formula	case	functional	remark	C_Q (e²qQ/h) of ¹⁷O [MHz]
amorphous indium gallium oxide with an atomic In:Ga ratio of 1:5	O atom (bonded to 3 Ga; 3.42 Å from the defect) at an O vacancy holding two H (charge +2; as one H on metal and a hydroxyl; the missing O was bonded to 3 Ga; nearest metals Ga at 2.0 Å, Ga at 2.2 Å, Ga at 2.6 Å, Ga at 3.2 Å and Ga at 3.4 Å)	LAK on r²SCAN geometries	such values missed their lab check; a learned potential made the glass	3.41